{"formula": "boron antimonide", "case": "neutral Sb vacancy defect in a sheet, 32-atom simulation cell, B-rich chemical potentials", "xc": "MACE-MPA-0 (machine-learned potential)", "formation energy [eV]": 2.55}
{"formula": "Ag3CuI4", "sg": "P-43m", "case": "neutral O interstitial, 32-atom cell, from the pure elements", "xc": "vdW-DF-C09", "remark": "doubtful: it includes the strain energy of another functional's geometry", "formation energy [eV]": 0.74}
{"formula": "CuZnO₂", "sg": "P3m1", "case": "neutral O vacancy defect (site 1 of 6), 48-atom cell, μi = μi(pure element)", "xc": "LDA", "remark": "doubtful: it includes the strain energy of another functional's geometry", "formation energy [eV]": 1.97}
{"formula": "Ti₂HfCN₂", "sg": "Imm2", "case": "neutral C vacancy defect, 30-atom cell, μi = μi(pure element)", "xc": "PET-OMat-S (machine-learned potential)", "formation energy [eV]": 1.54}
{"formula": "RuCuAg", "sg": "I4mm", "case": "neutral Ru vacancy defect, 27-atom cell, μi = μi(pure element)", "xc": "PET-OMat-S (machine-learned potential)", "formation energy [eV]": -0.31}
{"formula": "Ga₄Al₂P₅N", "sg": "C2", "case": "neutral Ga self-interstitial, 36-atom cell, μi = μi(pure element)", "xc": "r2SCAN", "formation energy [eV]": 3.58}
{"formula": "Al₃InN₄", "sg": "Pm3̄m", "case": "neutral Al on the In site, 32-atom cell, μi = μi(pure element)", "xc": "PBEsol", "formation energy [eV]": -4.92}
{"formula": "Pb2ZrTiO6", "sg": "P4mm", "case": "neutral Pb vacancy (site 2 of 2), 30-atom cell, from the pure elements", "xc": "PBEsol", "formation energy [eV]": 4.89}
{"formula": "LaHg₂", "sg": "P6/mmm", "case": "neutral La vacancy defect, -1% biaxial (0001) strain, 36-atom supercell, La-rich conditions", "xc": "PBEsol", "remark": "doubtful", "formation energy [eV]": 2.29}
{"formula": "europium hexaboride", "sg": "Pm3̄m", "case": "neutral B vacancy defect, 28-atom simulation cell, Eu-rich chemical potentials", "xc": "SevenNet-l3i5 (machine-learned potential)", "formation energy [eV]": 1.80}
{"formula": "Zn₅S₃Se₂", "sg": "Cm", "case": "neutral Se on the S site (site 2 of 3), 30-atom cell, μi = μi(pure element)", "xc": "PBE+D3", "remark": "doubtful: it includes the strain energy of another functional's geometry", "formation energy [eV]": 0.41}
{"formula": "GeSc2SeTe3", "sg": "Imm2", "case": "neutral Te vacancy (site 1 of 3), 35-atom cell, from the pure elements", "xc": "r2SCAN", "remark": "doubtful: it includes the strain energy of another functional's geometry", "formation energy [eV]": 2.09}
{"formula": "GaAl₃N₄", "sg": "R3̄m", "case": "neutral O interstitial, 32-atom cell, μi = μi(pure element)", "xc": "PBE", "formation energy [eV]": 1.76}
{"formula": "InGaSe2", "case": "neutral Se vacancy (next to 3 Ga) in a sheet, under +2% of biaxial strain in its plane, 36-atom cell, from the pure elements", "xc": "PBEsol", "formation energy [eV]": 3.14}
{"formula": "BaPbZr₂O₆", "sg": "Amm2", "case": "neutral O vacancy defect (6-fold site), 30-atom cell, μi = μi(pure element)", "xc": "SevenNet-0 (machine-learned potential)", "formation energy [eV]": 5.47}
{"formula": "Sn4S7Se", "sg": "P1", "case": "neutral Se-on-Sn antisite (site 3 of 4), 24-atom cell, from the pure elements", "xc": "r2SCAN", "remark": "doubtful: it includes the strain energy of another functional's geometry", "formation energy [eV]": 2.61}
{"formula": "trilithium hexafluoroferrate", "sg": "P3̄1m", "case": "neutral F vacancy defect, 30-atom cell, μi = μi(pure element)", "xc": "vdW-DF-C09", "formation energy [eV]": 3.84}
{"formula": "Hf₃TaSe₇Te", "sg": "P3m1", "case": "neutral Ta self-interstitial, 36-atom cell, μi = μi(pure element)", "xc": "r2SCAN", "remark": "doubtful: it includes the strain energy of another functional's geometry", "formation energy [eV]": 1.77}
{"formula": "face-centered cubic elemental magnesium", "case": "neutral lattice vacancy, 27-atom cell, μi = μi(pure element)", "xc": "RPBE", "formation energy [eV]": 0.90, "expt.": "Mg (hcp, P63/mmc): vacancy formation energy = 0.89 eV"}
{"formula": "Mg4HfN4", "sg": "P-43m", "case": "neutral Mg interstitial, 36-atom cell, from the pure elements", "xc": "PBE", "remark": "doubtful: it includes the strain energy of another functional's geometry", "formation energy [eV]": -0.83}
{"formula": "Mo₃Al₈", "sg": "C2/m", "case": "neutral Mo vacancy defect (12-fold site), 33-atom simulation cell, Al-rich chemical potentials", "xc": "r2SCAN", "formation energy [eV]": 0.95}
{"formula": "Sb₄SeTe₅", "sg": "P1̄", "case": "neutral Sb self-interstitial, 30-atom cell, μi = μi(pure element)", "xc": "PBE+D3(BJ)", "remark": "doubtful", "formation energy [eV]": 2.29}
{"formula": "GeSiO₄", "sg": "Cmmm", "case": "neutral Si on the Ge site, 24-atom cell, μi = μi(pure element)", "xc": "PET-OMat-S (machine-learned potential)", "formation energy [eV]": -2.91}
{"formula": "GaAlN2", "sg": "P3m1", "case": "neutral Ga vacancy, 36-atom cell, from the pure elements", "xc": "r2SCAN+rVV10", "remark": "doubtful: it includes the strain energy of another functional's geometry", "formation energy [eV]": 7.50}
{"formula": "CdZnSe2", "sg": "P-4m2", "case": "neutral H interstitial, 32-atom cell, from the pure elements", "xc": "LDA", "formation energy [eV]": 2.01}
{"formula": "In2ScAlO4", "sg": "P-3m1", "case": "neutral In-on-Sc antisite, 32-atom cell, from the pure elements", "xc": "SevenNet-l3i5 (machine-learned potential)", "formation energy [eV]": 5.32}
{"formula": "Cd₃Zn₅S₄Se₄", "sg": "P1", "case": "neutral Cd vacancy defect (site 3 of 3), 32-atom cell, μi = μi(pure element)", "xc": "MACE-MPA-0 (machine-learned potential)", "formation energy [eV]": 2.41}
{"formula": "In₂GaN₃", "sg": "Pm", "case": "neutral N vacancy defect (site 4 of 6), 24-atom cell, μi = μi(pure element)", "xc": "PET-OMAD-S+D3(BJ) (machine-learned potential)", "formation energy [eV]": 1.77}
{"formula": "RuNiAl₃", "sg": "I4mm", "case": "neutral Al on the Ni site, 25-atom cell, μi = μi(pure element)", "xc": "r2SCAN", "formation energy [eV]": 1.49}
{"formula": "GeSi₅N₈", "sg": "Pm", "case": "neutral N vacancy defect (site 8 of 8), 28-atom cell, μi = μi(pure element)", "xc": "PET-OMat-S (machine-learned potential)", "formation energy [eV]": 4.99}
{"formula": "dialuminum trisulfide", "sg": "R3̄c", "case": "neutral Al vacancy defect, 40-atom simulation cell, S-rich chemical potentials", "xc": "PET-MAD-S 1.6 (machine-learned potential)", "formation energy [eV]": 2.49}
{"formula": "MgZn3O4", "sg": "P3m1", "case": "neutral Mg interstitial, 32-atom cell, from the pure elements", "xc": "PBE+D3", "remark": "doubtful: it includes the strain energy of another functional's geometry", "formation energy [eV]": 2.29}